{"formula": "Ta3VGa4", "sg": "No. 8", "xc": "DFT (PBEsol)", "ΔH_f [eV/atom]": -0.20}